DFT results

rev-vdW-DF2 gives the loss of one H atom from adsorbed HCHO to the Mo(110) surface, leaving HCO* and H*, at an oxygen precoverage of 10.7 atoms per nm² (cell cross-section 1.12 nm^2) (remark: not checked against measurements; the layer rearranges into a lower form than its reference; the layer has a lower arrangement that the search missed) a reaction energy E_rxn, non-interacting separate adsorbates of -0.15 eV.
RPBE//rev-vdW-DF2 predicts that CH3CH* → CH3C* + H* on the Ni/Si-terminated NiSi(010) surface (lattice parameters b < a < c) (remark: not checked against measurements) has a reaction energy E_rxn, non-interacting separate adsorbates of 0.29 eV.